Computed values

At the CCSD(T)//ωB97X-D3(BJ) level, vapor-phase SiHCl insertion into a bond of SiHCl3 producing SiHCl2SiHCl2 (remark: the same calculation in ωB97M-V missed its lab check on activation energies) shows a 298 K activation enthalpy for the singlet channel measured from the separated-reactant asymptote of 15.9 kJ mol⁻¹.

According to ωB97M-V//ωB97X-D3(BJ), the gas-phase oxidative addition MoHCp(CO)2 + CH3CH2I → MoH(C2H5)CpI(CO)2 (remark: this method missed its lab check on activation energies; backside and radical paths weren't searched) has a 298 K activation enthalpy for the singlet channel measured from the separated-reactant asymptote of 34.8 kJ mol⁻¹.

According to r2SCAN-D4//ωB97X-D3(BJ), the protolytic cleavage of a ligand from HfI4 by CH3C(O)OH yielding Hf(CH3C(O)O)I3 and HI in the gas phase (remark: the same calculation in ωB97M-V missed its lab check on activation energies) has a 298 K activation enthalpy for the singlet channel measured from the separated-reactant asymptote of -9.2 kJ mol⁻¹.

At the PBE0-D3(BJ)//ωB97X-D3(BJ) level, the gas-phase ligand exchange W(CH3)3Cl3 + Al(CH3)3 → W(CH3)4Cl2 + Al(CH3)2Cl (remark: not checked against measurements) shows a 298 K activation enthalpy for the singlet channel measured from the separated-reactant asymptote of -36.0 kJ mol⁻¹.